Crystal & Case & Method & Remark & Result \\
\hline
bare Ru(0001) & reaction C8H18O3P* + H2O → OctPO3H2 + OH* at a full inhibitor layer of octylphosphonic acid (bound by OctPO3H2 → PC8H18O3* + ½ H2; 5.7 per nm²), 1.57 nm² cell, gas at 10 Pa & transition-state theory on rev-vdW-DF2//r2SCAN+rVV10 & r2SCAN+rVV10 missed its lab check on layers' densities and losses; a higher saddle may lie on the way; includes a rearrangement of the surface; other bonds change too & log10 of the net rate per site in s⁻¹, ignoring competing reactions (150 °C) -27.3; log10 of the net rate per site in s⁻¹, ignoring competing reactions (250 °C) -22.0; log10 of the net rate per site in s⁻¹, ignoring competing reactions (350 °C) -18.5; log10 of the net rate per site in s⁻¹, ignoring competing reactions (450 °C) -15.9 \\
bare (111) face of copper & (1-ethyl-1,4-cyclohexadiene)(ethylbenzene)ruthenium adsorbed on a full inhibitor layer of aniline (bound by aniline → C6H6N* + ½ H2; 5.4 per nm²), less one molecule per cell,, lateral cell area 1.48 nm², under 10 Pa of gas & transition-state theory on r2SCAN+rVV10 & not checked against measurements; with estimated vibrations & log10 of the equilibrium fractional coverage by the intact molecule, ignoring reactions (250 °C) -9.3 \\
bare (110) face of tungsten & reaction MoCl5 → MoCl4* + Cl* at a full inhibitor layer of (3-aminopropyl)triethoxysilane (bound by APTES → SiC7H18NO2* + C2H5O*; 1.3 per nm²), less one molecule per cell,, 1.48 nm² surface unit cell & r2SCAN+rVV10 & not checked against measurements; other bonds change too & reaction energy (from the separated reactants to the adsorbed products) -7.56 eV \\
amorphous HfO2 with 6.7 OH per nm² & reaction O-H* + ZnEt2 → O-ZnEt* + C2H6 (ZnEt2 = diethylzinc) at a full inhibitor layer of butanethiol (bound by BuSH + OH* → C4H9S* + H2O; 3.3 per nm²), less one molecule per cell,, 1.19 nm² cell, gas at 10 Pa & transition-state theory on r2SCAN+rVV10 & not checked against measurements; one patch of a glass that a learned potential made; with estimated vibrations & log10 of the net rate per site in s⁻¹, ignoring competing reactions (150 °C) 1.8; log10 of the net rate per site in s⁻¹, ignoring competing reactions (250 °C) 1.3; log10 of the net rate per site in s⁻¹, ignoring competing reactions (350 °C) 1.0 \\